MgIrGe [P-62m], (10-10)-oriented surface, 17.1 Å film; r2SCAN; average nearest-neighbor distance ⟨dNN⟩: 2.547 Å; vertical distance between the film's topmost and bottommost nuclei: 16.11 Å; closest atom–atom distance: 2.430 Å